Computed values

Task: estimate the GGA-PBEsol result for ZnCdTaN3 (zinc cadmium tantalum nitride) (space group C2/m, monoclinic).
Answer: calculated density 9.658 g/cm3, avg. NN distance rNN 2.102 Å, length of lattice vector a 5.503 Å, b lattice parameter 9.454 Å, unit-cell parameter c 5.480 Å and conventional-cell β 104.8 degrees

Q: What does MACE-MPA-0 (machine-learned potential) give for Sr2NiPt3Si4 (space group P-4m2)?
A: The volume per atom is 18 Å3/atom.

Task: estimate the vdW-DF-cx result for the (11-20) surface of SrVZnF6 (space group P312) (10.8 Å film).
Answer: maximum local spin moment 2.761 μ_B

Task: estimate the r2SCAN meta-GGA result for a neutral vacant Si site (site 1 of 5) in ordered Si0.5Ge0.3Sn0.2 (space group Cm, monoclinic) (30-atom cell, from the pure elements).
Answer: energy of formation 2.6 eV

Task: estimate the DFT-LDA result for Sr4MoO6 (strontium molybdenum oxide) (space group R-3c, rhombohedral).
Answer: density of states N(E) averaged over approximately EF ± 0.4 eV 0.361 states/eV per atom, spin polarization around the Fermi energy 57.22 % and maximum local spin moment 1.301 μ_B

Task: estimate the DFT-LDA result for the (10-10) face of In3Se (indium selenide) (space group R-3m, rhombohedral) (5.7 Å film).
Answer: density of states N(E) averaged over approximately EF ± 0.2 eV 0.312 states/eV per atom

Task: estimate the r2SCAN meta-GGA result for the (11-20) face of Sr2AuN (strontium gold nitride) (space group R-3m, rhombohedral) (7.6 Å film).
Answer: γ_surf 0.7 J/m²

Task: estimate the r²SCAN+D3(BJ)-ATM result for Se substituting for Cl in Sr2HFCl2 (space group P-4m2) (1 in 16).
Answer: total spin magnetic moment of the cell 1 μ_B and maximum local spin moment 0.623 μ_B

Q: What does r2SCAN meta-GGA give for Cs-site Ba in CsFeF4 (cesium iron fluoride) (space group Pbcm, orthorhombic) (1 in 4) (remark: not the ground state)?
A: The total spin magnetic moment of the cell is 19 μ_B and the maximum local spin moment is 4.193 μ_B.

Task: estimate the r2SCAN meta-GGA result for LaPdCuSn2 intermetallic (space group P4/nmm, tetragonal).
Answer: E_f -0.7 eV atom⁻¹

Task: estimate the PET-OMat-S (machine-learned potential) result for a neutral Co vacancy in CoCuAl4 (space group P3m1) (24-atom cell, from the pure elements).
Answer: energy of formation 1.3 eV

Task: estimate the vdW-DF3-opt1 result for a sheet of GaSnTe (gallium tin telluride) (space group R-3m, rhombohedral) (1 layer).
Answer: cleavage energy 0.3 J/m²

Q: What does SevenNet-0+D3(BJ) (machine-learned potential) give for Sr8SiGe3O16 (space group P1)?
A: The transverse sound velocity vt of the polycrystalline aggregate is 2.910 km s⁻¹ and the Debye temperature derived from elastic moduli is 393.6 K.

Task: estimate the r2SCAN meta-GGA result for ordered TaNiGe0.5Si0.5 (010) (space group Pmc21, orthorhombic) (7.1 Å film).
Answer: calculated Eg 0.0 eV

Q: What does HSE06 hybrid DFT give for Ni-site Li in RhNi2Al3 intermetallic (space group P4/mmm, tetragonal) (1 in 8)?
A: The substitution energy E_sub is 1.0 eV.

Task: estimate the r2SCAN meta-GGA result for Co2PdNi3 intermetallic (space group C2/m, monoclinic).
Answer: volume per atom 11 Å3/atom